Simulation summary

Compound	Space group	Theory	Result
ErMgAg	P-62m	r²SCAN	Er 5d electron count per atom (filled states) 2.3; occupied Er 5d band centre relative to E_F -1.67 eV; Ag 4d electron count per atom (filled states) 9.8; occupied Ag 4d band centre relative to E_F -5.44 eV
Cu2ZnSnSe2S2	Fmm2	r²SCAN	Sn 5p electron count per atom (filled states) 2.0; Se 4p electron count per atom (filled states) 4.8; band center ε_4p − E_VBM of occupied Se states -3.73 eV; S 3p electron count per atom (filled states) 4.9; band center ε_3p − E_VBM of occupied S states -4.30 eV
C17H13AgClN3O4S	P-1	r²SCAN+rVV10	Cl 3p electron count per atom (filled states) 5.0; band center ε_3p − E_VBM of occupied Cl states -3.81 eV
LaPt2GeSb	P2_1/m	r²SCAN	La 5d electron count per atom (filled states) 2.2; occupied La 5d band centre relative to E_F -2.71 eV; La 4f electron count per atom (filled states) 0.2; occupied La 4f band centre relative to E_F -1.94 eV; Pt 5d electron count per atom (filled states) 9.0; occupied Pt 5d band centre relative to E_F -3.82 eV
BaMgCdAs2	P3m1	r²SCAN+rVV10	As 4p electron count per atom (filled states) 4.9; band center ε_4p − E_VBM of occupied As states -1.88 eV
La3NiPt	P2_1/m	r²SCAN	Pt 5d electron count per atom (filled states) 8.9; occupied Pt 5d band centre relative to E_F -3.52 eV
Hf2Ti3TaN6	C2/m	r²SCAN	Hf 5d electron count per atom (filled states) 2.4; occupied Hf 5d band centre relative to E_F -5.16 eV; Ti 3d electron count per atom (filled states) 2.5; occupied Ti 3d band centre relative to E_F -3.77 eV; Ta 5d electron count per atom (filled states) 3.3; occupied Ta 5d band centre relative to E_F -4.54 eV
C6H6NNaO3S	P21/c	r²SCAN+rVV10	C 2p electron count per atom (filled states) 2.9; band center ε_2p − E_VBM of occupied C states -5.04 eV; O 2p electron count per atom (filled states) 4.9; band center ε_2p − E_VBM of occupied O states -3.92 eV; N 2p electron count per atom (filled states) 4.1; band center ε_2p − E_VBM of occupied N states -5.37 eV
Zr6CN2	P-31m	r²SCAN	Zr 4d electron count per atom (filled states) 2.8; occupied Zr 4d band centre relative to E_F -2.07 eV; C 2p electron count per atom (filled states) 3.3; occupied C 2p band centre relative to E_F -3.38 eV; N 2p electron count per atom (filled states) 4.1; occupied N 2p band centre relative to E_F -4.87 eV
Na2LaPuSe4	P2/m	r²SCAN+rVV10	La 5d electron count per atom (filled states) 1.8; La 4f electron count per atom (filled states) 0.2; band center ε_4f − E_VBM of occupied La states -1.63 eV; Pu 6d electron count per atom (filled states) 2.0; Pu 5f electron count per atom (filled states) 5.3; band center ε_5f − E_VBM of occupied Pu states -0.53 eV
Sc4Fe3In16	P4/mmm	r²SCAN	In 5p electron count per atom (filled states) 2.2; occupied In 5p band centre relative to E_F -3.49 eV
TlLa2NiO6	P2_1/c	r²SCAN+U	Tl 6s electron count per atom (filled states) 0.7; band center ε_6s − E_VBM of occupied Tl states -6.27 eV; Tl 6p electron count per atom (filled states) 0.7; band center ε_6p − E_VBM of occupied Tl states -3.56 eV; La 5d electron count per atom (filled states) 1.1; band center ε_5d − E_VBM of occupied La states -3.03 eV
Nb3Fe8In	P3m1	r²SCAN	Nb 4d electron count per atom (filled states) 4.4; occupied Nb 4d band centre relative to E_F -2.42 eV; Fe 3d electron count per atom (filled states) 6.7; occupied Fe 3d band centre relative to E_F -2.58 eV; In 5s electron count per atom (filled states) 1.2; occupied In 5s band centre relative to E_F -6.81 eV
Rb3Ba2NpTe6	C2/m	r²SCAN+rVV10	Rb 4p electron count per atom (filled states) 6.0; band center ε_4p − E_VBM of occupied Rb states -10.72 eV; Ba 5p electron count per atom (filled states) 6.0; band center ε_5p − E_VBM of occupied Ba states -12.53 eV; Np 6d electron count per atom (filled states) 2.4; Np 5f electron count per atom (filled states) 4.0
La4Au2N	I4/mmm	r²SCAN	La 5d electron count per atom (filled states) 2.0; occupied La 5d band centre relative to E_F -1.82 eV; La 4f electron count per atom (filled states) 0.2; occupied La 4f band centre relative to E_F -2.13 eV; Au 5d electron count per atom (filled states) 9.5; occupied Au 5d band centre relative to E_F -4.78 eV
As2Te3O11	P-1	r²SCAN+rVV10	As 4s electron count per atom (filled states) 0.5; band center ε_4s − E_VBM of occupied As states -9.13 eV; As 4p electron count per atom (filled states) 1.2; band center ε_4p − E_VBM of occupied As states -5.17 eV; Te 5s electron count per atom (filled states) 1.5; band center ε_5s − E_VBM of occupied Te states -8.13 eV